Formula & Symmetry & Theory & V/N [Å^3/atom] \\
\hline
AlSe & C2/m & PET-MAD-S 1.6+D3(BJ) (machine-learned potential) & 26 \\